First-principles data

[HSE06] In_P close to the Al2O3–InP(001) interface, InP In-terminated, 4.7 Å into the InP from interface 2, the lower cation-terminated (001) face of InP against Al2O3, at a site bonded to 4 In (remark: one site in one model; includes a wider rearrangement of the stack; not converged with the cell's size; this method missed its lab check): energy of the +4/+3 transition level relative to the valence-band edge of InP = 0.29 eV, E_CBM(InP) − ε(+4/+3) = 1.04 eV, (+4/+3) charge transition level above the a-Al2O3 VBM = 1.55 eV, conduction band minimum of amorphous Al2O3 minus the (+4/+3) charge transition level = 3.88 eV, energy of the +3/+2 transition level relative to the valence-band edge of InP = 0.40 eV, E_CBM(InP) − ε(+3/+2) = 0.92 eV